ZrTiO4 (P21212) was studied in DFT-r2SCAN, where its largest squared electromechanical coupling factor for thickness-shear vibration equals 0.2 %, its maximum e$_{31}$,f equals 0.65 C/m² and its highest figure of merit for piezoelectric energy harvesting equals 1.8 GPa. epsilon-ditungsten carbide was studied in DFT-r2SCAN, where its ρ (I ∥ a) at 300 K equals 47 micro-ohm cm and its ρ$_c$(300 K) equals 45 micro-ohm cm. Measurements on W2C (Fe2N type, P63/mmc) find a resistivity of 81 μΩ cm. Measurements on W2C (L'3 type, hexagonal, P63/mmc) find a resistivity of 80 μΩ cm. Within r2SCAN+rVV10, germanium monosulfide (P6$_3$mc) (at 300 K) is found to have a phonon thermal conductivity (κ$_{ph}$) of 4.7 W/(m·K), an isotopically pure κ$_{ph}$ of 4.8 W/(m·K), a polycrystalline lattice thermal conductivity (100 nm grain size) of 3.6 W/(m·K), a phonon thermal diffusivity of 2.9 mm²/s, a volumetric heat capacity at constant volume of 1.63 MJ/(m³ K) and a heat-capacity-weighted relative anharmonic linewidth (% of phonon frequency) of 2.7. In experiments on GeS (Pnma), the thermal conductivity is 2 W/(m K) (single crystal, 298 K, approximate). Within r2SCAN+rVV10, Cu2BeSnTe4 (I-4) (at 300 K) is found to have a cubic-to-harmonic force ratio in percent at classical thermal displacements of 21, a percentage of the inverse lifetime of heat-carrying phonons due to four-phonon collisions of 14 and a 100 × κ$_C$/(κ$_P$ + κ$_C$) of 1. the Sc-Mg-Zn compound Sc$_5$MgZn$_6$ (Immm) was studied in DFT-r2SCAN, where its ω$_p$ equals 3.5 eV, its root-mean-square Fermi velocity equals 0.38 ×10⁶ m/s, its spin-summed Fermi-level DOS equals 0.59 per eV per atom, its electron-phonon coupling parameter λ$_{ep}$ equals 0.33, its electron–phonon transport coupling constant λ$_{tr}$ equals 0.36 and its median phonon energy weighted by α_tr²F(ω)/ω equals 14 meV. the vanadium silicide V$_6$Si$_5$ (Ibam) was studied in DFT-r2SCAN, where its maximum phonon frequency equals 515 cm^-1, its phonon band centre equals 292 cm^-1, its Θ$_D$ from the first moment of the phonon DOS equals 560 K, its largest phonon band gap equals 0 cm^-1, its energy of zero-point lattice vibrations equals 54.3 meV atom⁻¹ and its specific heat c$_v$ at 298 K equals 0.516 J/(g K). Within r2SCAN+rVV10, the silver manganese tin selenide Ag$_2$MnSnSe$_4$ (Pmn2$_1$) (at 300 K) is found to have an upper cut-off frequency enclosing 50% of the integrated spectral thermal conductivity κ(ω) of 24 cm^-1 and an upper cut-off frequency enclosing 90% of the integrated spectral thermal conductivity κ(ω) of 84 cm^-1. Sr2CaP2 (Cmc21) was studied in DFT-HSE06, where its high-frequency dielectric constant equals 6.19, its refractive index equals 2.49, its optical anisotropy Δn equals 0.022, its below-gap reflectance equals 0.182 and its electronic polarizability equals 22.5 Å³ per formula unit.